Calculated properties

tetragonal HfCdCu2Se4 (I-42m), uniaxial strain ε = +1% along [001] by MACE-MPA-0 (machine-learned potential) => energy relative to the unstrained cell 0.246 meV/atom, uniaxial stress, positive in tension 0.318 GPa
Sn2Zn2SeTe3 (Cmmm) by PET-OMAD-S (machine-learned potential) => bulk modulus 53 GPa
SbGa4NAs4 (R3m) by PET-MAD-S 1.6 (machine-learned potential) => elastic constant C44 29.36 GPa, Poisson's ratio (Hill average) 0.295, longitudinal speed of sound in a polycrystal 4.464 km/s, transverse speed of sound in a polycrystal 2.406 km/s, elastic Debye temperature 286.5 K
4H-ZnS (P63mc), +2% uniaxial strain along [0001], other dimensions held by LAK => calculated smallest direct gap 3.175 eV [observed: unstrained ZnS (4H, P63mc): band gap 3.85 eV]
monoclinic BiScO3 (Cc) by HSEsol => calculated smallest direct gap 3.874 eV
BeCd5S2Te4 (P3m1) by HSE06 => calculated smallest direct gap 1.067 eV, hole mass (harmonic mean over directions) 0.309 m_e
trigonal Ni2RhFe7 (P3m1) by PET-OMat-S (machine-learned potential) => shear modulus (Hill average) 106.1 GPa, Young's modulus (Hill average) 245.2 GPa, elastic constant C11 279.2 GPa, elastic constant C12 55.86 GPa, elastic constant C13 25.58 GPa, elastic constant C33 296.2 GPa
antiperovskite InTi3N, +1% (001) biaxial strain by SOGGA => energy relative to the unstrained cell 0.374 meV/atom, mean in-plane stress, positive in tension 1.106 GPa
tetragonal MnPt4Fe5 (P4/mmm) by PBEsol => density of states within about 0.2 eV of the Fermi level 0.767 states/eV per atom, spin polarisation near the Fermi level 5.35 %, shear modulus (Hill average) 100.3 GPa, Young's modulus (Hill average) 258.5 GPa, elastic constant C11 411.9 GPa, elastic constant C12 81.61 GPa
cubic AlPtCoNb (F-43m) by r2SCAN => density 10.48 g/cm³, mean distance to the nearest neighbour 2.679 Å, lattice constant a 6.188 Å, mean distance from the Nb site to its 8 nearest neighbours 2.679 Å
tetragonal Al4CuNi2 (I4/mmm) by PBEsol => lowest optical phonon at the zone centre (negative if imaginary) 77.11 cm⁻¹
monoclinic Cd6S2SeTe3 (Cm), +2% (001) biaxial strain by WC => calculated band gap 0.26 eV
Mg2Zn4S5Te (P3) by PBEsol => mean electron mass 0.17 electron masses
rhombohedral GaIn4PSb4 (R3m) by PET-OMat-S (machine-learned potential) => bulk modulus 39 GPa
trigonal AlGaIn4N6 (P3), [11-20], [1-100] shear strain component = +1.5% by HSE06@PBE => calculated smallest direct gap 1.384 eV
Fe2Pd3Pt2Ni (Amm2), -4.5% uniaxial strain along [010] by PBEsol => lattice constant a 2.685 Å, lattice constant b 5.131 Å, lattice constant c 15.41 Å, density 13.76 g/cm³, mean distance to the nearest neighbour 2.529 Å, shortest distance from Fe to its first shell of neighbours 2.461 Å
Na2H4BO4Cl (P4/nmm) by PBEsol => calculated smallest direct gap 4.638 eV
CaZn2O3 (I-4m2) by AM05 => calculated smallest direct gap 1.557 eV
orthorhombic BiSc4Se3 (Fmmm) by HSE06 => calculated band gap 0.00 eV
orthorhombic Co2IrNb (Amm2) by LDA => density of states within about 0.2 eV of the Fermi level 0.828 states/eV per atom
rhombohedral Cr3Ti4C2N5 (R3m) by SevenNet-0 (machine-learned potential) => energy of formation -1.00 eV per atom
cubic PbPtTi (F-43m), using the HfPtPb cell parameters by HSE06 => mean distance to the nearest neighbour 2.774 Å, mean distance from the Ti site to its 4 nearest neighbours 2.774 Å
cubic WSi (P213), uniaxial strain ε = +1.5% along [111] by LDA => density of states within about 0.2 eV of the Fermi level 0.556 states/eV per atom
trigonal Ba3OS2 (P-3m1), P-3m1 chemical order, 17% hetero-pairs by PBEsol => volume 27.5 Å³ per atom
orthorhombic Bi2PbCa4O2 (Pmm2) by SevenNet-0+D3(BJ) (machine-learned potential) => bulk modulus 52 GPa
NaLi2YP2 (P-3m1) by MACE-MPA-0 (machine-learned potential) => bulk modulus 52 GPa
face-centered cubic cobalt by r2SCAN => net moment 1.84 μB per atom [observed: saturation moment per atom 1.74 μB (fcc, saturation magnetization)]
trigonal Al6CuIr3 (P3m1) by rMS-RPBEl (remark: doubtful: it includes the strain energy of another functional's geometry) => energy of formation -0.68 eV per atom
tetragonal Pd2Ni2Co (I4/mmm) by EAM (force field) => volume 12.7 Å³ per atom
orthorhombic Ga2Zn4Y (Cmmm), at 5 GPa by PBEsol => elastic Debye temperature 355.3 K
monoclinic ordered Hf0.5Zr0.5N (C2/m), -1% (001) biaxial strain by PBEsol => density of states within about 0.4 eV of the Fermi level 0.307 states/eV per atom, energy relative to the unstrained cell 3.839 meV/atom, mean in-plane stress, positive in tension -5.221 GPa
trigonal La2Cs2SSe3 (P3m1) by PBEsol+D3(BJ) => calculated band gap 2.04 eV